According to band alignment in G0W0 (on r²SCAN's bands), the (132) surface of Cd4BeS5 (I-4, no. 82) has an ionization energy (G0W0) of 7.34 eV and a G0W0 electron affinity of the most stable surface of 4.39 eV. At the band alignment in G0W0 (on r²SCAN's bands) level, the (010) surface of TiGeO4 (Cmmm) (against: TiO2) shows an ionization energy (G0W0) of 9.15 eV, an electron affinity from one-shot GW of 5.94 eV, a G0W0 quasiparticle conduction-band discontinuity ΔEC relative to rutile TiO2 of -1.15 eV, an Ev(rutile TiO2) − Ev at the G0W0 level of 0.97 eV and a minimum band offset relative to rutile TiO2 (G0W0) of -1.15 eV.